Formula	Case	Theory	Remark	Result
(101) surface of α-cristobalite SiO2 with 4.9 Q³ silanols/nm²	band of the bend of OH bonded to Hf and Si (one mode per cell) at the reacting site before the step O-HfCl3* + iPrOH → O-HfCl2(OiPr)* + HCl (earlier: HfCl4 binds at O-H and loses Cl as HCl), slab model with a cell area of 1.6 nm²	DFT (PBEsol)	not checked against measurements	IR intensity per cell with the field normal to the surface 82 km/mol
amorphous Si3N4 with 4.3 NH2/nm² and 4.3 NH/nm²	band of the umbrella of CH3 bonded to Si (3 modes per cell) at the reacting site after the step N-H* + SiMe3(NMe2) → N-SiMe3* + HNMe2, slab model with a cell area of 1.2 nm²	rev-vdW-DF2	not checked against measurements; one small patch, and a learned potential made the glass; the product may have lower forms	IR intensity per cell with the field normal to the surface 14 km/mol
Mo(110) with no preadsorbed species	band of the C-H stretch of CH3 bonded to C (one mode per cell) at the reacting site after the step Pt(MeCp)Me3 → Pt(MeCp)Me2* + Me*, slab model with a cell area of 1.1 nm²	DFT (PBEsol)	not checked against measurements; other bonds also changed, which the equation doesn't show; the product may have lower forms	IR intensity per cell with the field normal to the surface 1.4 km/mol
silicon (001) (clean, 2x1 reconstruction)	band of the bend of OH bonded to Si (mixed with the Si-O stretch of OH bonded to Si; one mode per cell) at the reacting site after the step H2O(g) → OH* + H* (at the two atoms of one dimer (bare Si and bare Si)), slab model with a cell area of 2.4 nm²	DFT (PBEsol)	not checked against measurements; the product may have lower forms; rough, from few k-points	IR intensity per cell summed over both in-plane directions 190 km/mol